First-principles data

* transfer of one chlorine atom from Al(CH3)2Cl* to the surface, leaving Al(CH3)2*, on CoAl(110) (Al/Co-terminated, 6.6 preadsorbed CO/nm²), 0.91 nm² cell: harmonic transition-state theory on RPBE//rev-vdW-DF2 (remark: any barrier to entering the layer is left out; may be too fast, as any rise to the separated fragments isn't counted) log₁₀ of the reaction probability per gas-surface collision at 300 °C, without blocking by the layer -14.8
* 2H-AlN, iridium dopant on an aluminum site (Ir_{Al}), net spin 2 μB at charge -2 and 1 μB at charge -3, in a metastable form at charge -3: HISS configuration-coordinate difference ΔQ between the q = -2 and q = -3 equilibrium geometries 3.77 amu^½ Å, max. atomic displacement, -2/-3 0.24 Å
* (110) surface of ZnF2 with one extra ZnF2 unit, ligand transfer F* + TiCl4 → Cl* + TiFCl3, which hands Cl to the added Zn atom (originally bonded to 5 F), 1.65 nm² cell: HSE06-D3(BJ)//r²SCAN+rVV10 (remark: r2SCAN+rVV10 missed its lab check on barriers; a higher saddle may lie on the way; a lower path may exist; a more strongly bound state lies off this path; the product has a lower form; the saddle may be that of another motion) overall barrier including desorption (largest rise from any state to a later one) 1.34 eV
* ordered Ga0.25Al0.75P in P-43m, tantalum in an interstitial position (Ta_{i}), an ordered alloy, with the pure elements as reservoirs: r²SCAN with HSE06 band edges (remark: a lower state may be missing; not checked against measurements) defect formation enthalpy with the Fermi energy at midgap 3.42 eV, stable charge state q at midgap E_F 1 e